DFT results

* Si(111), with one Cl on each top Si atom, etch step H(g) → H (on the site's own Si), with the surface's Si-Si (the named bond) parted (the first reaction of H• near the Si-Si back bond of (*Si)2SiCl2; once the site has reacted with 1 Cl2), 1.15 nm² cell: r²SCAN+rVV10 (remark: an adsorbed atom starts beneath the surface; includes the strain of a crowded layer; its electronic state is in doubt; the path was followed in a higher electronic state) zero-point correction to ΔE<sub>r</sub>, infinitely separated reactants to product 0.20 eV